Crystal & Case & Functional & Remark & Result \\
\hline
gas-phase reaction AsH2(NHMe) → AsH + MeNH2 & - & PBE0-D3(BJ) & - & magnitude of the transition state's imaginary frequency 1535 cm-1; As-H distance in the transition state (breaking bond) 1.645 Å; As-N distance in the transition state (breaking bond) 2.024 Å; N-H distance in the transition state (forming bond) 1.382 Å \\
gas-phase reaction SeMe2 + H2O → SeMe(OH) + CH4 & - & PBE0-D3(BJ) & - & magnitude of the transition state's imaginary frequency 1796 cm-1; O-H distance in the transition state (breaking bond) 1.294 Å; Se-C distance in the transition state (breaking bond) 2.575 Å; C-H distance in the transition state (forming bond) 1.314 Å; Se-O distance in the transition state (forming bond) 2.148 Å \\
the gas-phase reaction NiCp2 + HF → NiCpF + CpH & - & PBE0-D3(BJ) & - & magnitude of the transition state's imaginary frequency 716 cm-1; F-H distance in the transition state (breaking bond) 1.296 Å; Ni-C distance in the transition state (breaking bond) 3.097 Å; C-H distance in the transition state (forming bond) 1.280 Å; Ni-F distance in the transition state (forming bond) 1.933 Å \\
the gas-phase reaction Ge(NEt2)4 + H2O → Ge(NEt2)3(OH) + HNEt2 & - & PBE0-D3(BJ) & - & magnitude of the transition state's imaginary frequency 387 cm-1; O-H distance in the transition state (breaking bond) 1.344 Å; Ge-N distance in the transition state (breaking bond) 2.011 Å; N-H distance in the transition state (forming bond) 1.146 Å; Ge-O distance in the transition state (forming bond) 2.294 Å \\
gas-phase reaction In(NMe2)3 → InH(NMe2)2 + MeN=CH2 & - & PBE0-D3(BJ) & - & magnitude of the transition state's imaginary frequency 822 cm-1; C-H distance in the transition state (breaking bond) 1.633 Å; In-N distance in the transition state (breaking bond) 2.270 Å; In-H distance in the transition state (forming bond) 1.931 Å \\
gas-phase reaction B(NEt2)3 + NH3 → B(NH2)(NEt2)2 + HNEt2 & - & PBE0-D3(BJ) & - & magnitude of the transition state's imaginary frequency 1428 cm-1; N-H distance in the transition state (breaking bond) 1.251 Å; B-N distance in the transition state (breaking bond) 1.661 Å; N-H distance in the transition state (forming bond) 1.341 Å; B-N distance in the transition state (forming bond) 1.641 Å \\
gas-phase reaction Ir(iPr-amd)(chd) + H2 → IrH(chd) + HiPr-amd & chd: 1,3-cyclohexadiene, iPr-amd: N,N'-diisopropylacetamidinato & PBE0-D3(BJ) & - & magnitude of the transition state's imaginary frequency 1170 cm-1; H-H distance in the transition state (breaking bond) 1.100 Å; Ir-N distance in the transition state (breaking bond) 2.259 Å; N-H distance in the transition state (forming bond) 1.330 Å; Ir-H distance in the transition state (forming bond) 1.728 Å \\
gas-phase reaction SiH(NMe2)3 + HF → SiF(NMe2)3 + H2 & - & PBE0-D3(BJ) & - & magnitude of the transition state's imaginary frequency 852 cm-1; F-H distance in the transition state (breaking bond) 1.235 Å; Si-H distance in the transition state (breaking bond) 1.742 Å; H-H distance in the transition state (forming bond) 0.923 Å; Si-F distance in the transition state (forming bond) 2.052 Å \\
gas-phase reaction Mo(iPrCp)2H2 + NH3 → Mo(iPrCp)H2(NH2) + iPrCpH & - & PBE0-D3(BJ) & - & magnitude of the transition state's imaginary frequency 1190 cm-1; N-H distance in the transition state (breaking bond) 1.390 Å; Mo-C distance in the transition state (breaking bond) 3.039 Å; C-H distance in the transition state (forming bond) 1.297 Å; Mo-N distance in the transition state (forming bond) 2.137 Å \\
gas-phase reaction Bi(OEt)3 → Bi(OH)(OEt)2 + C2H4 & - & PBE0-D3(BJ) & - & magnitude of the transition state's imaginary frequency 1815 cm-1; C-H distance in the transition state (breaking bond) 1.446 Å; O-C distance in the transition state (breaking bond) 1.816 Å; O-H distance in the transition state (forming bond) 1.213 Å \\
gas-phase reaction Li(OiPr) → LiH + Me2CO & - & ωB97M-V & - & magnitude of the transition state's imaginary frequency 219 cm-1; C-H distance in the transition state (breaking bond) 2.418 Å; Li-O distance in the transition state (breaking bond) 1.838 Å; Li-H distance in the transition state (forming bond) 1.645 Å \\
gas-phase reaction Hf(NHiPr)(NMe2)3 → Hf(NH2)(NMe2)3 + propene & - & PBE0-D3(BJ) & - & magnitude of the transition state's imaginary frequency 717 cm-1; C-H distance in the transition state (breaking bond) 1.763 Å; N-C distance in the transition state (breaking bond) 1.554 Å; N-H distance in the transition state (forming bond) 1.125 Å \\
gas-phase reaction BH2(OH) → BH + H2O & - & PBE0-D3(BJ) & - & magnitude of the transition state's imaginary frequency 1296 cm-1; B-H distance in the transition state (breaking bond) 1.567 Å; B-O distance in the transition state (breaking bond) 1.571 Å; O-H distance in the transition state (forming bond) 1.057 Å \\
gas-phase reaction Ta(NEt)(OiPr)3 → Ta(NEt)(OH)(OiPr)2 + propene & - & PBE0-D3(BJ) & - & magnitude of the transition state's imaginary frequency 1599 cm-1; C-H distance in the transition state (breaking bond) 1.282 Å; O-C distance in the transition state (breaking bond) 2.116 Å; O-H distance in the transition state (forming bond) 1.391 Å \\
the gas-phase reaction Ge(OEt)4 → Ge(OH)(OEt)3 + C2H4 & - & PBE0-D3(BJ) & - & magnitude of the transition state's imaginary frequency 1802 cm-1; C-H distance in the transition state (breaking bond) 1.328 Å; O-C distance in the transition state (breaking bond) 1.995 Å; O-H distance in the transition state (forming bond) 1.343 Å \\
gas-phase reaction SeH(NEt2) → SeH(NHEt) + C2H4 & - & PBE0-D3(BJ) & - & magnitude of the transition state's imaginary frequency 1280 cm-1; C-H distance in the transition state (breaking bond) 1.683 Å; N-C distance in the transition state (breaking bond) 1.543 Å; N-H distance in the transition state (forming bond) 1.156 Å \\
the gas-phase reaction CH3C(CH2)OH → CH2CCH2 + H2O & - & PBE0-D3(BJ) & - & magnitude of the transition state's imaginary frequency 1386 cm-1; C-H distance in the transition state (breaking bond) 1.612 Å; C-O distance in the transition state (breaking bond) 1.664 Å; O-H distance in the transition state (forming bond) 1.115 Å \\
gas-phase reaction As(NiPr2)3 → As(NHiPr)(NiPr2)2 + propene & - & PBE0-D3(BJ) & - & magnitude of the transition state's imaginary frequency 956 cm-1; C-H distance in the transition state (breaking bond) 1.699 Å; N-C distance in the transition state (breaking bond) 1.573 Å; N-H distance in the transition state (forming bond) 1.133 Å \\
gas-phase reaction TaF4(NiPr2) → TaHF4 + iPrN=CMe2 & - & PBE0-D3(BJ) & - & magnitude of the transition state's imaginary frequency 221 cm-1; C-H distance in the transition state (breaking bond) 1.913 Å; Ta-N distance in the transition state (breaking bond) 2.248 Å; Ta-H distance in the transition state (forming bond) 1.834 Å \\
gas-phase reaction PH2(vinyl) → PH3 + C2H2 & - & PBE0-D3(BJ) & - & magnitude of the transition state's imaginary frequency 989 cm-1; C-H distance in the transition state (breaking bond) 1.907 Å; P-C distance in the transition state (breaking bond) 1.748 Å; P-H distance in the transition state (forming bond) 1.480 Å \\
the gas-phase reaction InCl2(NHMe) → InHCl2 + HN=CH2 & - & PBE0-D3(BJ) & - & magnitude of the transition state's imaginary frequency 838 cm-1; C-H distance in the transition state (breaking bond) 1.647 Å; In-N distance in the transition state (breaking bond) 2.198 Å; In-H distance in the transition state (forming bond) 1.890 Å \\
the gas-phase reaction Y(NiPr2)3 → YH(NiPr2)2 + iPrN=CMe2 & - & PBE0-D3(BJ) & - & magnitude of the transition state's imaginary frequency 315 cm-1; C-H distance in the transition state (breaking bond) 2.036 Å; Y-N distance in the transition state (breaking bond) 2.380 Å; Y-H distance in the transition state (forming bond) 2.090 Å \\
the gas-phase reaction SiH2Me2 + HF → SiHMe2F + H2 & - & PBE0-D3(BJ) & - & magnitude of the transition state's imaginary frequency 1040 cm-1; F-H distance in the transition state (breaking bond) 1.225 Å; Si-H distance in the transition state (breaking bond) 1.720 Å; H-H distance in the transition state (forming bond) 0.948 Å; Si-F distance in the transition state (forming bond) 2.005 Å \\
the gas-phase reaction InH2Me → InH + CH4 & - & PBE0-D3(BJ) & - & magnitude of the transition state's imaginary frequency 1215 cm-1; In-H distance in the transition state (breaking bond) 1.686 Å; In-C distance in the transition state (breaking bond) 2.483 Å; C-H distance in the transition state (forming bond) 1.868 Å \\
gas-phase reaction SiHF3 → SiF2 + HF & - & PBE0-D3(BJ) & - & magnitude of the transition state's imaginary frequency 1312 cm-1; Si-F distance in the transition state (breaking bond) 1.885 Å; Si-H distance in the transition state (breaking bond) 1.65 Å; F-H distance in the transition state (forming bond) 1.18 Å \\
gas-phase reaction ZnMe(NEt2) → ZnHMe + EtN=CHMe & - & PBE0-D3(BJ) & - & magnitude of the transition state's imaginary frequency 658 cm-1; C-H distance in the transition state (breaking bond) 1.620 Å; Zn-N distance in the transition state (breaking bond) 2.066 Å; Zn-H distance in the transition state (forming bond) 1.682 Å \\
gas-phase reaction Ir(EtCp)(chd) + NH3 → Ir(NH2)(chd) + EtCpH & chd: 1,3-cyclohexadiene & PBE0-D3(BJ) & - & magnitude of the transition state's imaginary frequency 1230 cm-1; N-H distance in the transition state (breaking bond) 1.371 Å; Ir-C distance in the transition state (breaking bond) 3.060 Å; C-H distance in the transition state (forming bond) 1.328 Å; Ir-N distance in the transition state (forming bond) 2.042 Å \\
gas-phase reaction MoCpEt(CO)3 + SiH4 → MoCpH(CO)3 + SiH3Et & - & PBE0-D3(BJ) & - & magnitude of the transition state's imaginary frequency 275 cm-1; Si-H distance in the transition state (breaking bond) 1.745 Å; Mo-C distance in the transition state (breaking bond) 2.495 Å; Mo-H distance in the transition state (forming bond) 1.779 Å; C-Si distance in the transition state (forming bond) 2.146 Å \\
gas-phase reaction P(OMe)3 → PH(OMe)2 + HCHO & - & PBE0-D3(BJ) & - & magnitude of the transition state's imaginary frequency 429 cm-1; C-H distance in the transition state (breaking bond) 1.286 Å; P-O distance in the transition state (breaking bond) 2.105 Å; P-H distance in the transition state (forming bond) 1.714 Å \\
the gas-phase reaction Mo(OiPr)6 + NH3 → Mo(NH2)(OiPr)5 + iPrOH & - & PBE0-D3(BJ) & - & magnitude of the transition state's imaginary frequency 689 cm-1; N-H distance in the transition state (breaking bond) 1.318 Å; Mo-O distance in the transition state (breaking bond) 2.332 Å; O-H distance in the transition state (forming bond) 1.126 Å; Mo-N distance in the transition state (forming bond) 2.187 Å \\
gas-phase reaction SeBr2 + H2O → SeBr(OH) + HBr & - & PBE0-D3(BJ) & - & magnitude of the transition state's imaginary frequency 593 cm-1; O-H distance in the transition state (breaking bond) 1.196 Å; Se-Br distance in the transition state (breaking bond) 2.913 Å; Br-H distance in the transition state (forming bond) 1.705 Å; Se-O distance in the transition state (forming bond) 1.899 Å \\
the gas-phase reaction CoHI → Co + HI & - & ωB97M-V & spin-orbit coupling is treated only roughly & magnitude of the transition state's imaginary frequency 765 cm-1; Co-H distance in the transition state (breaking bond) 2.061 Å; Co-I distance in the transition state (breaking bond) 3.122 Å; I-H distance in the transition state (forming bond) 1.655 Å \\